Computed values

gas-phase DEA reaction SeO₂ + e⁻ → SeO + O⁻
functional: CCSD(T)//ωB97X-D3(BJ)
remark: not checked against measurements
thermochemical threshold energy at 0 K: 2.83 eV

the gas-phase dissociative electron attachment e⁻ + SnCl(OMe) → SnCl + OCH3⁻
functional: PBE0-D3(BJ)//ωB97X-D3(BJ)
remark: not checked against measurements
thermochemical threshold energy at 0 K: 1.89 eV

the gas-phase dissociative electron attachment e⁻ + BMe2(NEtMe) → BMe(NEtMe)⁻ + CH3
functional: PBE0-D3(BJ)//ωB97X-D3(BJ)
remark: not checked against measurements
thermochemical threshold energy at 0 K: 4.45 eV

appearance of Cl⁺ from gaseous GaCl₂(NSi₂H₆) under electron impact (co-products: GaCl(NSi₂H₆) + 2 e⁻)
functional: B2GP-PLYP-D3(BJ)//ωB97X-D3(BJ)
remark: not checked against measurements
thermochemical threshold energy at 0 K: 17.14 eV

gas-phase dissociative electron attachment e⁻ + BMe3(NH3) → BMe2(NH3) + CH3⁻
functional: ωB97M-V//ωB97X-D3(BJ)
remark: not checked against measurements
thermochemical threshold energy at 0 K: 4.15 eV

the gas-phase ion-pair formation e⁻ + Mo(C2H4)(CO)5 → Mo(C2H4)(CO)4⁻ + CO⁺ + e⁻
functional: B2GP-PLYP-D3(BJ)//ωB97X-D3(BJ)
remark: not checked against measurements
thermochemical threshold energy at 0 K: 13.92 eV

TiCl⁻ formation through loss of neutral NH₃ in DEA to gaseous TiCl(NH₃)
functional: PBE0-D3(BJ)//ωB97X-D3(BJ)
remark: not checked against measurements; a ground state's spin is unsure
thermochemical threshold energy at 0 K: 0.13 eV

the gas-phase dissociative electron attachment e⁻ + Zr(MeCp)2(OMe) → Zr(MeCp)(OMe)⁻ + MeCp
functional: ωB97M-V//ωB97X-D3(BJ)
remark: not checked against measurements; a ground state's spin is unsure
thermochemical threshold energy at 0 K: 4.08 eV

gas-phase dissociative electron attachment e⁻ + GeH(vinyl) → Ge(vinyl) + H⁻
functional: PBE0-D3(BJ)//ωB97X-D3(BJ)
remark: not checked against measurements
thermochemical threshold energy at 0 K: 2.24 eV

gas-phase dissociative electron attachment e⁻ + Rh(hfac)(CO)2 → Rh(hfac)(CO)⁻ + CO, hfac: hexafluoroacetylacetonato
functional: PBE0-D3(BJ)//ωB97X-D3(BJ)
remark: not checked against measurements
thermochemical threshold energy at 0 K: -0.03 eV

gas-phase dissociative electron attachment e⁻ + MoCp2 → MoCp + Cp⁻
functional: B2GP-PLYP-D3(BJ)//ωB97X-D3(BJ)
remark: not checked against measurements
thermochemical threshold energy at 0 K: 3.86 eV

polar dissociation of an isolated TiH₂Cl molecule by electron impact to isomerized TiH₂⁺ and Cl⁻
functional: CCSD(T)//ωB97X-D3(BJ)
remark: not checked against measurements
thermochemical threshold energy at 0 K: 8.43 eV

the gas-phase dissociative ionization e⁻ + W(CO)5(PH3) → W(CO)4(PH3) + CO⁺ + 2 e⁻
functional: r2SCAN-D4//ωB97X-D3(BJ)
remark: not checked against measurements
thermochemical threshold energy at 0 K: 15.94 eV

the gas-phase dissociative electron attachment e⁻ + MoOBr3 → MoBr3 + O⁻
functional: PBE0-D3(BJ)//ωB97X-D3(BJ)
remark: not checked against measurements
thermochemical threshold energy at 0 K: 4.51 eV

gas-phase dissociative electron attachment e⁻ + Si(NMe2)2(OH) → Si(NMe2)(OH) + NMe2⁻
functional: r2SCAN-D4//ωB97X-D3(BJ)
remark: not checked against measurements
thermochemical threshold energy at 0 K: 1.50 eV

the gas-phase dissociative electron attachment e⁻ + GaMeF2 → GaMeF⁻ + F
functional: CCSD(T)//ωB97X-D3(BJ)
remark: not checked against measurements
thermochemical threshold energy at 0 K: 3.91 eV

gas-phase negative-ion formation process GeBr + e⁻ → Br + Ge⁻
functional: PBE0-D3(BJ)//ωB97X-D3(BJ)
remark: not checked against measurements
thermochemical threshold energy at 0 K: 2.26 eV

gas-phase DEA reaction RhCl(OH) + e⁻ → Rh(OH) + Cl⁻
functional: CCSD(T)//ωB97X-D3(BJ)
remark: not checked against measurements
thermochemical threshold energy at 0 K: 0.00 eV

gas-phase dissociative electron attachment e⁻ + SiEt → Si⁻ + C2H5
functional: ωB97M-V//ωB97X-D3(BJ)
remark: not checked against measurements
thermochemical threshold energy at 0 K: 1.56 eV

AlCl₂⁻ formation through loss of neutral GeH₃ in DEA to gaseous Al(GeH₃)Cl₂
functional: B2GP-PLYP-D3(BJ)//ωB97X-D3(BJ)
remark: not checked against measurements
thermochemical threshold energy at 0 K: 0.72 eV

the gas-phase dissociative ionization e⁻ + WF6 → WF5⁺ + F + 2 e⁻
functional: B2GP-PLYP-D3(BJ)//ωB97X-D3(BJ)
remark: not checked against measurements
thermochemical threshold energy at 0 K: 14.06 eV

gas-phase dissociative electron attachment e⁻ + SnMe2Et → SnMeEt + CH3⁻
functional: r2SCAN-D4//ωB97X-D3(BJ)
remark: not checked against measurements
thermochemical threshold energy at 0 K: 1.75 eV

gas-phase dissociative ionization e⁻ + InH3(SMe2) → InH2(SMe2) + H⁺ + 2 e⁻
functional: B2GP-PLYP-D3(BJ)//ωB97X-D3(BJ)
remark: not checked against measurements
thermochemical threshold energy at 0 K: 16.62 eV

gas-phase dissociative ionization e⁻ + CuCp(NMe3) → Cu(NMe3)⁺ + Cp + 2 e⁻
functional: ωB97M-V//ωB97X-D3(BJ)
remark: not checked against measurements
thermochemical threshold energy at 0 K: 8.78 eV